Simulation summary

Crystal; Space group; Method; Largest atomic moment [μB]; Magnetisation [T]; Lead of parallel spins over the best other order [meV per magnetic atom]
popovite (Cu₅O₁₀As₂); -; r2SCAN; 0.65; 0.00; -13
CrVB₂O₆; #148; r2SCAN+U; 2.50; 0.66; 7